Simulation summary

At the LDA (VASP, on a learned potential's structure, mesh ang: 40) level, a Σ5(310) grain boundary in Cu with O in hole 1 and O in hole 2 and C in hole 3 shows a mean segregation energy ΔE_seg per point defect of -0.982 eV and a grain-boundary energy γGB of -1.35 J/m². At the a tunnelling model on r2SCAN (VASP, relaxed) level, the gallium dopant occupying germanium site 4, surrounded by 3 Ti, 2 Ge and 2 Si, in the film of an a-Ti0.33(Si,Ge)0.67-on-Si0.5Ge0.5 contact (sample 3) shows a log10 of the specific contact resistivity in Ω·cm² of -9.00. According to PET-MAD (a learned potential, grain ang: 20, relaxed ang: 15), a Σ11(113) grain boundary in Cu with its tight atom taken out, in a 4-fold cell has a mean segregation energy ΔE_seg per point defect of 0.0374 eV, a grain-boundary energy γGB of 0.81 J/m² and an excess free volume of 0.358 Å. According to the mean of r2SCAN and BEEF-vdW, oxygen chemisorbed on a one-atom-thick aluminum overlayer on the (111) face of silver has an adsorption energy of atomic oxygen at 1/4 monolayer coverage of -4.47 eV, a differential O adsorption energy from 1/4 to 1/2 ML of -4.57 eV, a differential O chemisorption energy (1/2 → 1 ML) of -5.50 eV, an ω⊥ of adsorbed O at θ = 1/4 ML of 333 1/cm and an energy of interchanging the first and second layers of the O-covered surface of 2.1 eV atom⁻¹. According to HSE06 + SOC, substitutional S on Si site 1 (2 Ge and 2 Si neighbors) in layer 1 of the a-Ti0.50(Si,Ge)0.50/Si0.5Ge0.5 interface (sample 11) has a segregation energy relative to the bulk of -1.58 eV and an electron injection barrier shift of -0.110 eV. At the PET-MAD (a learned potential) level, a Σ19(116) grain boundary in Cu (structure 2) with O at interstitial site 1 shows a mean segregation energy ΔE_seg per point defect of -0.792 eV, a grain-boundary energy γGB of 0.501 J/m² and an excess free volume of 0.324 Å. At the HSE06 (our DFT code) level, atomic oxygen on the Ta(110) surface shows an adsorption energy of atomic oxygen at 1/4 monolayer coverage of -5.29 eV, a differential O adsorption energy from 1/4 to 1/2 ML of -4.99 eV, a differential O chemisorption energy (1/2 → 1 ML) of -4.02 eV and a Φ(1/4 ML) − Φ(clean) of -0.43 eV. At the a tunnelling model on r2SCAN (VASP, relaxed) level, P for Si in plane 2 (site 1, with 4 Si as neighbours) at a contact of amorphous Ti0.50Si0.50 on Si, sample 14 shows a log10 of the specific contact resistivity in Ω·cm² of -9.34. According to PET-MAD (a learned potential, unrelaxed), the boron impurity occupying germanium site 3 in plane 4, surrounded by 3 Ge and 1 Si, at an amorphous Ti0.50(Si,Ge)0.50 contact on Si0.5Ge0.5 (sample 3) has a segregation energy relative to the bulk of 0.00678 eV. At the LDA (SIESTA, on a learned potential's structure, single-ζ) level, a Σ = 13 (510) CSL boundary in iridium (second configuration) containing chlorine impurities in interstice 1 and on the large-volume substitutional site shows a RA of 0.7031 fΩ m². According to r2SCAN (VASP, relaxed), Al for Si in plane 5 (site 3, with 4 Si as neighbours) at a contact of amorphous Ti0.50Si0.50 on Si, wide sample 3 has a segregation energy relative to the bulk of -0.718 eV, an electron injection barrier shift of 0.384 eV and a dopant-induced volume change of 3.29 Å³. According to PET-MAD (a learned potential, grain ang: 18, relaxed ang: 13), a Σ5(210) grain boundary in Cu with C in hole 1 and C in hole 2 has a mean segregation energy ΔE_seg per point defect of -1.12 eV, a grain-boundary energy γGB of -1.53 J/m² and an excess free volume of 1.18 Å. At the r²SCAN level, In substituting for Si in plane 4 (site 1, 4 Si neighbors) at the a-Pt0.50Si0.50/Si interface, sample 1 shows a dopant-induced volume change of 6.93 Å³, an energy left over after taking out the dopant atom of 0.00021 eV and a size of the volume change retained after the dopant is taken out of 0.083 Å³. At the PET-MAD (a learned potential) level, the Be hop along Si2+–O–Si4+ (Si(001)/SiO2 interface, model A, crossing 15, θ(Si–O–Si) = 142°) shows a ΔE of the hop of 1.09 eV and an E_mig of 1.87 eV. According to HSE06, Si migration along the Si¹⁺–Si¹⁺–O path at the Si(110)/SiO2 interface under -0.1% strain (model A, entry 61, Si–Si = 2.31 Å, ∠Si–O–Si = 150°) has a formation energy with respect to the atom in crystalline silicon of 4.45 eV and a ΔE of the hop of -2.20 eV. At the PET-OMATPES (a learned potential) level, a Σ5(310) CSL boundary in Co (configuration 2) decorated with interstitial H in void 1 and interstitial B in void 3 shows a mean segregation energy ΔE_seg per point defect of -1.10 eV, a grain-boundary energy γGB of -0.0301 J/m² and an excess free volume of 0.479 Å. According to PET-MAD (a learned potential), Ge migration along the Si⁰–Si²⁺–O path at the Si(001)/SiO2 interface (model A, entry 4, Si–Si distance 2.37 Å, Si–O–Si angle 126°) has a ΔE of the hop of 1.09 eV and an E_mig of 1.65 eV. At the r²SCAN level, the phosphorus impurity occupying germanium site 4 in plane 4, surrounded by 1 Ge and 3 Si, at an amorphous Ti0.33(Si,Ge)0.67 contact on Si0.5Ge0.5 (sample 2) shows a dopant-induced volume change of -1.68 Å³, an energy left over after taking out the dopant atom of 0.00012 eV and a size of the volume change retained after the dopant is taken out of 0.024 Å³. According to kinetic Monte Carlo on PET-MAD (a learned potential), O/Rh(111) after exposure to 10 L of O2 at 450 K has a θO of 0.64 ML. According to a tunnelling model on r2SCAN (VASP, relaxed), the a-Ti0.50Si0.50/Si contact with Si-site Sn in the film (wide sample #10, site #10, neighbors 4 × Ti, 3 × Si) has a log10 of the specific contact resistivity in Ω·cm² of -9.16. At the a tunnelling model on r2SCAN (VASP, relaxed) level, the carbon dopant on germanium site 17 (surrounded by 5 Ti, 1 Ge and 3 Si) in an amorphous Ti0.50(Si,Ge)0.50 contact layer on Si0.5Ge0.5 (wide sample 3) shows a log10 of the specific contact resistivity in Ω·cm² of -9.01. According to r2SCAN (VASP, relaxed), In substituting for Si in plane 2 (site 1, 4 Si neighbors) at the a-Mo0.33Si0.67/Si interface, sample 1 has a segregation energy relative to the bulk of -0.696 eV, an electron injection barrier shift of 0.208 eV and a dopant-induced volume change of 7.15 Å³. At the r2SCAN (our DFT code, on a learned potential's structure) level, a Σ5(310) grain boundary in Mo with S for its tight atom shows a RA of 1.334 fΩ m². According to LDA (Quantum ESPRESSO, on a learned potential's structure), a Σ11(113) grain boundary in Ir with H in hole 1 and H in hole 2 has a mean segregation energy ΔE_seg per point defect of -0.235 eV and a grain-boundary energy γGB of 0.0296 J/m².